DFT results

- clean tungsten (110) surface, reaction Hf(MeCp)2Me2 → C14H19Hf* + H* (by C-H scission; Hf(MeCp)2Me2 = dimethylbis(methylcyclopentadienyl)hafnium) at a full inhibitor layer of bis(dimethylamino)dimethylsilane (bound by SiMe2(NMe2)2 → SiC4H12N* + C2H6N*; 1.3 per nm²), less one molecule per cell,, 1.48 nm² cell, gas at 10 Pa: transition-state theory on rev-vdW-DF2//r2SCAN+rVV10 (remark: not checked against measurements; a higher saddle may lie on the way; with estimated vibrations) base-10 logarithm of the per-site net rate in s⁻¹ at 150 °C, assuming no competing reactions 4.1, base-10 logarithm of the per-site net rate in s⁻¹ at 250 °C, assuming no competing reactions 4.1, base-10 logarithm of the per-site net rate in s⁻¹ at 350 °C, assuming no competing reactions 4.0
- amorphous MoO$_{3}$ with 4.1 OH/nm² (model of the native oxide on Mo), reaction O-H* + MoO2Cl2 → O-MoO2Cl* + HCl at a full inhibitor layer of acetic acid (bound by AcOH + OH* → C2H3O2* + H2O; 4.1 per nm²), less one molecule per cell,, 1.46 nm² cell, gas at 10 Pa: transition-state theory on r2SCAN+rVV10 (remark: not checked against measurements; a structure isn't fully relaxed; from a constrained structure, not a true saddle; one patch of a glass that a learned potential made; the reference layer relaxed to a lower form; with estimated vibrations) base-10 logarithm of the per-site net rate in s⁻¹ at 250 °C, assuming no competing reactions 1.2, base-10 logarithm of the per-site net rate in s⁻¹ at 400 °C, assuming no competing reactions 0.7, base-10 logarithm of the per-site net rate in s⁻¹ at 550 °C, assuming no competing reactions 0.4
- methylated a-SiO$_{2}$ slab modeling SiOCH, bearing 2.8 Si-CH$_{3}$ groups and 1.4 OH groups per nm², reaction O-[C3H9Si]* + TiI4 → O-TiI3* + [C3H9Si]I at a full inhibitor layer of (dimethylamino)trimethylsilane (bound by SiMe3(NMe2) + H* → SiC3H9* + C2H7N; 0.7 per nm²), 1.45 nm² cell, gas at 10 Pa: transition-state theory on HSE06-D3(BJ)//r2SCAN+rVV10 (remark: not checked against measurements; one patch of a glass that a learned potential made; the slab may have a lower form; with estimated vibrations) base-10 logarithm of the per-site net rate in s⁻¹ at 250 °C, assuming no competing reactions -12.7, base-10 logarithm of the per-site net rate in s⁻¹ at 400 °C, assuming no competing reactions -10.0, base-10 logarithm of the per-site net rate in s⁻¹ at 550 °C, assuming no competing reactions -8.2
- Ru(0001)-(2×2)-O (0.25 ML, hcp sites), reaction MoCl5 → MoCl4* + Cl* at a full inhibitor layer of aniline (bound by aniline → C6H6N* + ½ H2; 4.0 per nm²), less one molecule per cell,, 1.76 nm² cell, gas at 10 Pa: transition-state theory on rev-vdW-DF2//r2SCAN+rVV10 (remark: not checked against measurements; the product can fall back, so it assumes a further step that takes 1 s; with estimated vibrations) base-10 logarithm of the per-site net rate in s⁻¹ at 250 °C, assuming no competing reactions -6.5, base-10 logarithm of the per-site net rate in s⁻¹ at 400 °C, assuming no competing reactions -4.9, base-10 logarithm of the per-site net rate in s⁻¹ at 550 °C, assuming no competing reactions -3.9